Simulation summary

| formula | space group | system | experimental value | method | remark | conduction-band effective mass [mₑ] |
|---|---|---|---|---|---|---|
| cesium sodium lanthanum chloride (Cs2NaLaCl6) | P4/mmm, #123 | at 6 GPa | - | PBEsol | - | 1.10 |
| Al3InP4 | R3m, #160 | +1.5% biaxial strain in the (10-10) plane, other dimensions held | - | WC | doubtful | 0.34 |
| Ag2GeS3 | Cc | - | - | r2SCAN+rVV10 | - | 0.14 |
| B5N6Sb | Cm, #8 | - | - | LAK | - | 0.94 |
| AlIn4N5 | C2/m, #12 | -1% biaxial strain in the (001) plane | - | PBEsol | - | 0.11 |
| I2NbS2 | - | two-dimensional crystal | - | PBEsol | - | 0.78 |
| 24R-silicon carbide | R3m, #160 | - | SiC (phase not stated): electron mass 0.6 m_e (mean value) | PBEsol | - | 0.45 |
| MgO7Zn6 | R3m, #160 | - | - | PBEsol | - | 0.15 |
| CdS2TeZn2 | Imm2, #44 | - | - | PBEsol | - | 0.09 |
| PbSeTeZn | R3m, #160 | - | - | r2SCAN | - | 0.23 |
| AlGaO3 | R3c, #161 | +1% biaxial strain in the (0001) plane, other dimensions held | - | PBE | - | 0.33 |
| Li2SbVO6 | R-3 | - | - | r2SCAN+rVV10 | - | 1.36 |